Calculated properties

the gas-phase dissociative ionization e⁻ + PH2(OH) → PH2⁺ + OH + 2 e⁻ by CCSD(T)//ωB97X-D3(BJ) (remark: not checked against measurements) => thermodynamic threshold energy at 0 K 13.54 eV
electron-impact fragmentation of AsOBr3 gas into the cation AsBr3⁺ and the atomic anion O⁻ by ωB97M-V//ωB97X-D3(BJ) (remark: not checked against measurements) => thermodynamic threshold energy at 0 K 11.20 eV
gas-phase ion-pair formation e⁻ + IrCp(thf) → Ir(thf)⁺ (rearranged) + Cp⁻ + e⁻, thf: tetrahydrofuran by PBE0-D3(BJ)//ωB97X-D3(BJ) (remark: not checked against measurements; a ground state's spin is unsure) => thermodynamic threshold energy at 0 K 6.91 eV
the gas-phase dissociative electron attachment e⁻ + CF3CHFCF3 → CF3CHCF3⁻ + F, parent molecule: 1,1,1,2,3,3,3-heptafluoropropane by B2GP-PLYP-D3(BJ)//ωB97X-D3(BJ) (remark: not checked against measurements) => thermodynamic threshold energy at 0 K 1.99 eV
gas-phase dissociative ionization e⁻ + BH2(tBu) → BH(tBu) + H⁺ + 2 e⁻ by r2SCAN-D4//ωB97X-D3(BJ) (remark: not checked against measurements) => thermodynamic threshold energy at 0 K 17.85 eV
gas-phase electron-impact dissociative ionization e + SnI4 → SnI3⁺ + I + 2e by PBE0-D3(BJ)//ωB97X-D3(BJ) (remark: not checked against measurements) => thermodynamic threshold energy at 0 K 9.97 eV
gas-phase electron-impact dissociative ionization e + TaOBr → TaBr⁺ + O + 2e by ωB97M-V//ωB97X-D3(BJ) (remark: not checked against measurements; a ground state's spin is unsure) => thermodynamic threshold energy at 0 K 15.24 eV
Ta(OH)⁺ + OH + 2e⁻ channel in electron ionization of gas-phase Ta(OH)2 by CCSD(T)//ωB97X-D3(BJ) (remark: not checked against measurements; a ground state's spin is unsure) => thermodynamic threshold energy at 0 K 12.77 eV
SiF3⁻ + F dissociation channel of electron attachment to an isolated SiF4 molecule by CCSD(T)//ωB97X-D3(BJ) (remark: not checked against measurements) => thermodynamic threshold energy at 0 K 4.71 eV
the gas-phase ion-pair formation e⁻ + Mo(CF3)F5 → MoF5⁻ + CF3⁺ + e⁻ by B2GP-PLYP-D3(BJ)//ωB97X-D3(BJ) (remark: not checked against measurements) => thermodynamic threshold energy at 0 K 6.73 eV
gas-phase dissociative ionization e⁻ + Ir(Me-amd)(C2H4) → Ir(Me-amd) + C2H4⁺ + 2 e⁻, Me-amd: N,N'-dimethylacetamidinato by r2SCAN-D4//ωB97X-D3(BJ) (remark: not checked against measurements) => thermodynamic threshold energy at 0 K 12.93 eV
the gas-phase ion-pair formation e⁻ + Co(CO)(NO)(SMe2) → Co(CO)(SMe2)⁺ + NO⁻ + e⁻ by B2GP-PLYP-D3(BJ)//ωB97X-D3(BJ) (remark: not checked against measurements) => thermodynamic threshold energy at 0 K 7.34 eV
gas-phase electron-impact dissociative ionization e + WHCl4 → WHCl3⁺ + Cl + 2e by B2GP-PLYP-D3(BJ)//ωB97X-D3(BJ) (remark: not checked against measurements) => thermodynamic threshold energy at 0 K 11.10 eV
gas-phase dissociative ionization e⁻ + TeMe(vinyl) → Te(vinyl) + CH3⁺ + 2 e⁻ by B2GP-PLYP-D3(BJ)//ωB97X-D3(BJ) (remark: not checked against measurements) => thermodynamic threshold energy at 0 K 11.95 eV
gas-phase dissociative ionization e⁻ + GaH2(OtBu) → GaH2 + OtBu⁺ (rearranged) + 2 e⁻ by r2SCAN-D4//ωB97X-D3(BJ) (remark: not checked against measurements) => thermodynamic threshold energy at 0 K 9.80 eV
gas-phase dissociative electron attachment e⁻ + WO2(NMe2) → WO(NMe2) + O⁻ by PBE0-D3(BJ)//ωB97X-D3(BJ) (remark: not checked against measurements) => thermodynamic threshold energy at 0 K 5.98 eV
gas-phase dissociative electron attachment e⁻ + SiF2(SMe) → SiF(SMe)⁻ + F by ωB97M-V//ωB97X-D3(BJ) (remark: not checked against measurements) => thermodynamic threshold energy at 0 K 4.02 eV
gas-phase dissociative electron attachment e⁻ + In(tBu)3 → In(tBu)2 + tBu⁻ by PBE0-D3(BJ)//ωB97X-D3(BJ) (remark: not checked against measurements) => thermodynamic threshold energy at 0 K 2.13 eV
electron-impact fragmentation of TiFCl gas into the cation TiF⁺ and the atomic anion Cl⁻ by r2SCAN-D4//ωB97X-D3(BJ) (remark: not checked against measurements) => thermodynamic threshold energy at 0 K 8.55 eV
the gas-phase dissociative electron attachment e⁻ + InBr3(OMe2) → InBr2(OMe2) + Br⁻ by ωB97M-V//ωB97X-D3(BJ) (remark: not checked against measurements) => thermodynamic threshold energy at 0 K 0.14 eV
gas-phase ion-pair formation e⁻ + InMe2Ph → InMePh⁺ + CH3⁻ + e⁻ by r2SCAN-D4//ωB97X-D3(BJ) (remark: not checked against measurements) => thermodynamic threshold energy at 0 K 8.40 eV
gas-phase dissociative electron attachment e⁻ + AlCl2(NHtBu) → AlCl2⁻ + NHtBu by ωB97M-V//ωB97X-D3(BJ) (remark: not checked against measurements) => thermodynamic threshold energy at 0 K 1.93 eV
BH2⁺ + NCO + 2e⁻ channel in electron ionization of gas-phase BH2(NCO) by ωB97M-V//ωB97X-D3(BJ) (remark: not checked against measurements) => thermodynamic threshold energy at 0 K 14.10 eV
gas-phase reaction e + CoCl(CO)3 → CO⁺ + CoCl(CO)2 + 2e by B2GP-PLYP-D3(BJ)//ωB97X-D3(BJ) (remark: not checked against measurements; a ground state's spin is unsure) => thermodynamic threshold energy at 0 K 15.11 eV